MgPb3S4 (R-3m) was studied in PBEsol, where its lowest optical phonon frequency at Γ (imaginary shown as negative) equals 40.98 1/cm.
Within SevenNet-l3i5 (machine-learned potential), orthorhombic HfTi2VO8 (Immm, No. 71) is found to have a lowest optical phonon frequency at Γ (imaginary shown as negative) of -104.1 1/cm.